Computed values

1. borophosphosilicate glass with three B and two P to 14 Si (modelled as Si28B6P4O75), one HCl molecule, at one cell's bottleneck, in a ring of 7 Si, 2 B and 9 O atoms, centred 2.1 Å from the nearest atom of the undisturbed glass, closest contact H to O 1.95 Å: rev-vdW-DF2 on r2SCAN+rVV10 geometries (remark: not checked against measurements; the glass is a bond-switching model; for the intact gas, which may also react with the glass; the top is approximate, as no saddle converged) energy barrier for permeation from the gas phase to the highest saddle point on the most favourable path through the glass 0.58 eV, activation energy for diffusion, from the most stable site to the top of the easiest path through the glass 1.08 eV
2. Cu (space group #225), decohesion at a (111) layer of interstitial hydrogen atoms, hydrogen sheet concentration 9.04/nm², equivalent to 1 in every 2 primitive planar cells, neutral supercell, split at an interlayer distance of 2.06 Å: r2SCAN+rVV10 on r2SCAN geometries relaxed ΔW$_{sep}$ per H atom (bulk-to-surface E$_{seg}$, negative if embrittling) -0.75 eV, relative change in relaxed work of separation with respect to the pure crystal -29.3 %
3. beta-Ga2O3 (space group C2/m), vacancy of O, on the O site with 4 Ga neighbours at a mean 2.01 Å, net spin 0 μB at charge +2 and 1 μB at charge +1, in a metastable form at charge +1: DD-r2SCAN (remark: one charge is never the lowest (negative U); such values missed their lab check) Franck–Condon relaxation energy in charge state +2 after a vertical transition from charge state +1 1.22 eV, electron–phonon coupling strength (Huang–Rhys factor) in charge state +2, from the geometry of charge state +1 35, effective phonon frequency ħΩ for charge state +2 in the +2/+1 configuration coordinate diagram 30 meV, effective phonon frequency ħΩ for charge state +1 in the +2/+1 configuration coordinate diagram 26 meV
4. α-cristobalite SiO2(101) with 4.9 single silanols per nm², band of the O-H stretch of weakly hydrogen-bonded OH bonded to Hf and Si (one mode per cell) at the reacting site after the step O-HfCl3* + H2S → O-HfCl2(SH)* + HCl (earlier: HfCl4 binds at O-H and loses Cl as HCl), 1.6 nm² cell: PBEsol (remark: such values missed their lab check in r2SCAN+rVV10; the product may have lower forms) harmonic normal-mode frequency 3358 cm^-1
5. In-Zn-O in the amorphous phase (In:Zn at. ratio 2:1), O atom (bonded to 4 In; 3.28 Å from the defect) at interstitial H (charge +1; as a hydroxyl; nearest metals In at 2.6 Å, Zn at 2.6 Å, In at 2.7 Å, In at 3.1 Å and In at 3.2 Å): LAK on r2SCAN geometries (remark: such values missed their lab check; a learned potential made the glass; includes a lasting rearrangement of the glass) ¹⁷O quadrupolar coupling constant C_Q -2.87 MHz
6. scission of chemisorbed SiHF$_{3}$ into adsorbed SiF$_{3}$ and adsorbed H on CsCl-type RuSi(110) with Ru/Si termination: rev-vdW-DF2 (remark: this method missed its lab check; the path may rise further; it probably has a faster way to split; only an estimate, as no saddle converged) TS energy vs. gas-phase reactant -0.16 eV
7. H-decorated N_O defect in the near-interface region of a-Al$_{2}$O$_{3}$ on bixbyite In$_{2}$O$_{3}$(001), 2.5 Å inside the bixbyite In$_{2}$O$_{3}$ layer, measured from interface 1: HSE06 (remark: one site in one model; the passivant doesn't stay bonded at the defect; this method missed its lab check) a$_{iso}$ (14N, atom with the most spin, q = +3) 31.7 MHz
8. Ga-Zn-O in the amorphous phase (Ga:Zn at. ratio 1:2), O atom (bonded to 1 Ga and 3 Zn; 3.46 Å from the defect) at interstitial H (charge -1; as H on metal; nearest metals Ga at 1.6 Å, Zn at 1.8 Å, Zn at 2.8 Å, Ga at 2.9 Å and Ga at 2.9 Å): r2SCAN (remark: not checked against measurements; a learned potential made the glass; usually not the lowest form at this charge; without the cell's charged background, about 0.2 eV higher per unit of positive charge; with the core hole its sign may differ) initial-state ΔBE(O 1s) vs. the O mean in the defect-free film -0.05 eV, initial-state O 1s core-level binding energy shift relative to the same atom in the defect-free structure -0.28 eV